Calculated properties

r2SCAN meta-GGA run on CeTh3O8 in I-43m, cubic finished: computed band gap = 2.23 eV
HSE06 hybrid DFT run on Ba3Hf2O6(O2) in C2/m, monoclinic finished: formation energy from the elements = -3.05 eV/atom